Simulation summary

YScSe2 (R3m); r2SCAN; L* 71; CIELAB red-green coordinate a* 3; CIELAB yellow-blue coordinate b* 28; chroma in the CIE L*a*b* colour space 28
La3PtGa3 (Imm2); r2SCAN; average net Bader charge per La atom 1.36 e; average net Bader charge per Pt atom -1.56 e; average net Bader charge per Ga atom -0.84 e